| compound | space group | system | theory | specific surface energy [J/m²] |
|---|---|---|---|---|
| Co3PdNi2 | P3m1 | (11-20) surface, 7.6 Å film | EAM (force field) | 1.97 |